sulvanite-type copper niobium sulfide (P-43m, no. 215), bands: hse06, direction: fastest, kelvin: 300, field: 100, length: 50, deformation: 1.93
functional: ensemble Monte Carlo (on r2SCAN's valleys corrected by HSE06, with an input set by hand)
remark: with an input chosen by hand
electron v_d,max: 0.33 10⁷ cm/s
electric field to reach 90% of the maximum electron drift velocity: 260 kV/cm
drop in electron drift velocity from its peak to its value at twice the peak field: 5 %
electron drift velocity v_d at E = 100 kV/cm: 0.21 10⁷ cm/s
average carrier energy for electrons under a 100 kV/cm applied field: 0.056 eV
transient electron drift velocity averaged over the initial 50 nm at 100 kV/cm: 0.20 10⁷ cm/s

zinc aluminate spinel
functional: ensemble Monte Carlo (on r2SCAN's valleys corrected by HSE06)
electron v_d,max: 2.50 10⁷ cm/s
electric field to reach 90% of the maximum electron drift velocity: 620 kV/cm
electron drift mobility in the field direction from Monte Carlo simulation: 290 cm2/V·s
average carrier energy for electrons under a 300 kV/cm applied field: 0.086 eV
transient electron drift velocity averaged over the initial 50 nm at 300 kV/cm: 1.643 10⁷ cm/s
electron drift velocity v_d at E = 300 kV/cm: 1.69 10⁷ cm/s

chalcopyrite silver thiogallate (I-42d, no. 122), bands: hse06, direction: fastest, kelvin: 300, field: 100, length: 50, deformation: 1.5
functional: ensemble Monte Carlo (on r2SCAN's valleys corrected by HSE06, with an input set by hand)
remark: with an input chosen by hand
electron v_d,max: 1.828 10⁷ cm/s
electric field to reach 90% of the maximum electron drift velocity: 39 kV/cm
field E_peak of maximum electron drift velocity: 54 kV/cm
drop in electron drift velocity from its peak to its value at twice the peak field: 32 %
electron drift velocity v_d at E = 100 kV/cm: 1.33 10⁷ cm/s
average carrier energy for electrons under a 100 kV/cm applied field: 0.738 eV

gold indium telluride (AuInTe2) (Ibam, no. 72), bands: hse06, direction: fastest, kelvin: 300, field: 100, length: 50, height: 0.3
functional: ensemble Monte Carlo (on r2SCAN's valleys corrected by HSE06, with an input set by hand)
remark: with an input chosen by hand, with imaginary phonons left out
electron v_d,max: 0.69 10⁷ cm/s
electric field to reach 90% of the maximum electron drift velocity: 8.3 kV/cm
electron drift mobility in the field direction from Monte Carlo simulation: 950 cm2/V·s

magnesium germanium arsenide (I-42d, no. 122), bands: hse06, direction: fastest, kelvin: 300, field: 100, length: 50, height: 0.55
functional: ensemble Monte Carlo (on r2SCAN's valleys corrected by HSE06, with an input set by hand)
remark: with an input chosen by hand
electron v_d,max: 1.81 10⁷ cm/s
electric field to reach 90% of the maximum electron drift velocity: 7.3 kV/cm
field E_peak of maximum electron drift velocity: 10 kV/cm
drop in electron drift velocity from its peak to its value at twice the peak field: 35 %
electron drift velocity v_d at E = 100 kV/cm: 0.49 10⁷ cm/s
average carrier energy for electrons under a 100 kV/cm applied field: 0.604 eV

cubic barium tin oxide
functional: ensemble Monte Carlo (on r2SCAN's valleys corrected by HSE06)
electron v_d,max: 2.629 10⁷ cm/s
electric field to reach 90% of the maximum electron drift velocity: 220 kV/cm
electron drift mobility in the field direction from Monte Carlo simulation: 260 cm2/V·s
average carrier energy for electrons under a 100 kV/cm applied field: 0.062 eV
transient electron drift velocity averaged over the initial 50 nm at 100 kV/cm: 1.36 10⁷ cm/s
electron drift velocity v_d at E = 100 kV/cm: 1.44 10⁷ cm/s

PbSb2O6-type strontium metaantimonate (P-31m, no. 162)
functional: ensemble Monte Carlo (on r2SCAN's valleys corrected by HSE06)
electron v_d,max: 1.91 10⁷ cm/s
electric field to reach 90% of the maximum electron drift velocity: 480 kV/cm
electron drift mobility in the field direction from Monte Carlo simulation: 93 cm2/V·s
average carrier energy for electrons under a 300 kV/cm applied field: 0.084 eV
transient electron drift velocity averaged over the initial 50 nm at 300 kV/cm: 1.315 10⁷ cm/s
electron drift velocity v_d at E = 300 kV/cm: 1.35 10⁷ cm/s

strontium scandium gallium oxide (Sr2ScGaO5) (Ima2, no. 46)
functional: ensemble Monte Carlo (on r2SCAN's valleys corrected by HSE06)
electron v_d,max: 1.78 10⁷ cm/s
electric field to reach 90% of the maximum electron drift velocity: 480 kV/cm
electron drift mobility in the field direction from Monte Carlo simulation: 120 cm2/V·s
average carrier energy for electrons under a 300 kV/cm applied field: 0.082 eV
transient electron drift velocity averaged over the initial 50 nm at 300 kV/cm: 1.322 10⁷ cm/s
electron drift velocity v_d at E = 300 kV/cm: 1.36 10⁷ cm/s

Ag2ZnSiO4 (Pc, no. 7), bands: hse06, direction: fastest, kelvin: 300, field: 100, length: 50, deformation: 2.3
functional: ensemble Monte Carlo (on r2SCAN's valleys corrected by HSE06, with an input set by hand)
remark: with an input chosen by hand
electron v_d,max: 1.91 10⁷ cm/s
electric field to reach 90% of the maximum electron drift velocity: 290 kV/cm
field E_peak of maximum electron drift velocity: 400 kV/cm
electron drift velocity v_d at E = 100 kV/cm: 0.82 10⁷ cm/s
average carrier energy for electrons under a 100 kV/cm applied field: 0.055 eV
transient electron drift velocity averaged over the initial 50 nm at 100 kV/cm: 0.78 10⁷ cm/s

lithium hafnium nitride (Li2HfN2) (P-3m1, no. 164)
functional: ensemble Monte Carlo (on r2SCAN's valleys corrected by HSE06)
remark: still rising where the simulation ends
electron v_d,max: 1.67 10⁷ cm/s

Ga4AsP3 (P-43m)
functional: ensemble Monte Carlo (on r2SCAN's valleys corrected by HSE06)
electron v_d,max: 0.966 10⁷ cm/s
transient electron drift velocity averaged over the initial 50 nm at 100 kV/cm: 1.11 10⁷ cm/s
electron drift velocity v_d at E = 100 kV/cm: 0.92 10⁷ cm/s

calcium cadmium arsenide (Ca2CdAs2) (Cmc21, no. 36), bands: hse06, direction: fastest, kelvin: 300, field: 100, length: 50, height: 0.56
functional: ensemble Monte Carlo (on r2SCAN's valleys corrected by HSE06, with an input set by hand)
remark: with an input chosen by hand
electron v_d,max: 1.29 10⁷ cm/s
electric field to reach 90% of the maximum electron drift velocity: 25 kV/cm
field E_peak of maximum electron drift velocity: 35 kV/cm
drop in electron drift velocity from its peak to its value at twice the peak field: 24 %
electron drift velocity v_d at E = 100 kV/cm: 0.82 10⁷ cm/s
average carrier energy for electrons under a 100 kV/cm applied field: 0.643 eV